First-principles data

According to r²SCAN, Th5Sn3 (P6_3/mcm) has a net spin moment of 0.0 μB per atom.